Relaxed structures from a DFT study of an O vacancy holding one H in amorphous In-W-Zn oxide (In:W:Zn = 3:1:2)

They can include metastable forms and reference structures, such as a clean host or a free molecule. Learned potentials proposed many of the starting structures, and made any amorphous part.

A periodic cell (HIn30O94W10Zn20, charge +1), relaxed in HSE06:
155
Lattice="12.6643 0 0 0 12.6643 0 0 0 12.6643" pbc="T T T"
O 5.3 9.265 0.014
O 8.999 0.54 0.142
W 2.498 2.817 0.132
O 6.908 4.06 0.056
Zn 5.26 0.956 0.329
O 10.322 8.628 0.307
In 2.017 12.131 0.298
In 7.993 2.303 0.404
O 3.298 1.048 0.484
O 5.395 11.702 0.452
W 4.708 7.551 0.71
O 8.069 10.029 0.729
In 7.849 5.784 0.842
Zn 0.355 4.828 1.144
O 9.572 4.721 1.372
O 4.336 5.79 1.406
O 3.104 8.034 1.365
O 0.476 10.916 1.37
Zn 10.282 12.52 1.446
O 11.82 3.238 1.712
In 5.484 3.987 1.684
W 9.301 9 1.71
H 0.812 10.052 1.715
O 6.238 1.958 1.756
O 1.769 2.803 1.757
In 6.179 10.294 1.837
O 8.336 7.506 1.855
In 0.995 7.976 2.045
O 5.687 8.057 2.193
O 9.197 2.329 2.278
O 1.262 5.915 2.395
W 10.384 3.619 2.595
O 6.907 5.214 2.699
O 9.804 10.699 2.69
O 2.025 12.635 2.655
O 11.384 0.572 2.839
O 10.502 8.241 3.011
O 7.205 11.901 2.985
In 3.124 5.703 3.159
O 7.76 9.424 3.229
In 0.189 11.883 3.247
O 4.031 3.695 3.274
O 10.981 5.527 3.3
O 4.635 10.273 3.288
In 2.762 1.931 3.387
Zn 3.448 11.66 3.498
In 6.502 1.063 3.662
In 6.802 7.035 3.661
O 4.381 0.719 3.956
W 8.54 10.944 4.118
W 10.591 6.91 4.338
O 10.726 3.197 4.391
O 4.774 6.181 4.424
O 9.09 12.585 4.541
O 6.845 2.839 4.651
O 8.872 6.906 4.669
In 10.857 0.991 4.873
O 1.519 2.468 4.888
In 5.357 4.212 4.994
O 11.975 11.661 5.044
O 11.894 8.089 5.091
In 5.25 9.541 5.072
O 2.069 6.126 5.172
O 7.007 10.832 5.328
O 2.296 11.323 5.289
O 9.383 9.901 5.447
O 6.49 7.995 5.467
Zn 1.908 4.221 5.616
Zn 4.397 0.449 5.885
O 11.065 5.865 5.932
Zn 0.422 6.763 5.875
O 6.378 0.624 6.021
Zn 3.768 6.703 6.078
In 11.482 10.051 6.191
O 3.725 4.114 6.261
O 3.535 8.8 6.262
Zn 8.093 8.633 6.399
O 4.691 11.134 6.377
O 9.5 1.976 6.467
In 10.98 3.635 6.527
O 11.898 1.573 6.613
In 7.471 2.411 6.651
W 2.607 10.34 6.728
In 1.244 1.717 6.849
O 0.443 4.004 7.026
O 6.386 4.271 6.956
O 0.956 9.618 6.987
O 3.248 1.312 7.054
W 6.641 11.591 7.099
O 8.27 12.128 7.435
O 8.489 7.183 7.593
O 11.064 8.679 7.711
O 6.903 9.883 7.733
O 4.638 6.415 7.771
O 0.357 6.477 7.828
In 6.801 6.1 7.978
In 10.431 6.599 7.986
O 11.101 11.538 7.951
O 9.989 4.544 8.141
In 9.92 0.677 8.167
In 4.402 4.104 8.194
O 2.747 11.315 8.191
O 5.715 12.399 8.468
O 8.035 2.026 8.674
O 2.307 3.918 8.782
W 0.835 4.873 8.805
O 1.334 0.94 8.899
In 0.307 8.394 8.863
In 3.573 0.657 8.982
Zn 10.35 10.018 9.027
O 4.857 2.366 9.313
O 2.301 8.472 9.428
In 0.021 12.028 9.449
Zn 8.817 3.692 9.495
In 4.272 7.605 9.491
O 6.406 7.59 9.55
O 12.29 3.929 9.657
O 7.16 4.754 9.687
Zn 7.097 9.412 9.661
O 11.343 1.051 9.795
In 6.986 0.619 9.882
O 11.283 7.227 9.924
O 12.181 10.037 9.944
Zn 0.244 2.133 10.089
O 4.466 5.084 10.133
O 4.692 9.673 10.107
O 8.941 12.554 10.071
O 1.339 5.975 10.182
O 9.019 9.476 10.315
O 4.218 12.386 10.747
Zn 7.111 6.349 10.843
In 5.74 3.569 10.9
O 6.71 11.084 10.858
Zn 9.8 7.834 11.101
Zn 10.008 1.19 11.198
Zn 3.012 5.578 11.259
O 9.386 3.068 11.357
Zn 12.538 6.775 11.415
Zn 2.313 8.807 11.394
W 4.815 10.823 11.471
O 0.647 11.944 11.472
O 6.492 1.651 11.57
O 1.42 2.124 11.582
O 3.727 7.384 11.591
O 8.906 6.231 11.666
In 8.709 11.187 11.701
Zn 10.235 4.688 11.981
In 12.203 10.207 12.084
O 0.596 8.408 12.228
O 3.055 10.488 12.162
O 11.89 5.381 12.429
O 2.052 4.572 12.546
O 6.167 6.677 12.498
O 4.29 3.256 12.563
O 10.604 11.309 12.561
